Simulation summary

Calculations on gaseous ZrCl4(NMe3) (name: tetrachloro(trimethylamine)zirconium) with ωB97M-V without VV10//ωB97X-D3(BJ) (remark: not checked against measurements) yield an isotropic static electronic polarizability of 21.2 Å³.

Calculations on the reaction 4 AlH3(N(CH3)3)(g) + RuOF4(g) → Ru(s) + 4 AlF(g) + 4 N(CH3)3(g) + 5 H2(g) + H2O(g) with rev-vdW-DF2 (remark: this method missed its lab check, putting depositions too far uphill) yield a reaction energy (electronic) of -4.43 eV, a reaction free energy ΔG(T = 200 °C, p_i = 1 bar for each gas) of -10.43 eV, a reaction free energy ΔG(T = 300 °C, p_i = 1 bar for each gas) of -11.62 eV and a reaction free energy ΔG(T = 400 °C, p_i = 1 bar for each gas) of -12.82 eV.

Calculations on interstitial Cu in monoclinic HfO2 in P21/c (charge +1, atom: Cu with 4 O at 1.91 to 2.44 Å and 4 Hf at 2.57 to 2.84 Å, part of the defect) with r2SCAN meta-GGA yield a net Bader charge on Cu in the ground state of 0.64 e.

Calculations on the gas-phase dissociative electron attachment e⁻ + iPr → CMe2 + H⁻ (parent molecule: isopropyl radical) with B2GP-PLYP-D3(BJ)//ωB97X-D3(BJ) (remark: not checked against measurements; a ground state's spin is unsure) yield a thermochemical onset at 0 K of 3.92 eV.